Computed values

Formula; Symmetry; Method; Bulk modulus [GPa]
ordered PbSnSe0.5Te1.5; R3m, #160; DFT-PBEsol; 48